First-principles data

Formula & Symmetry & Theory & Calculated E$_g$^dir [eV] \\
\hline
B9C2N9 & R3m & DFT-HSE06 & 4.76 \\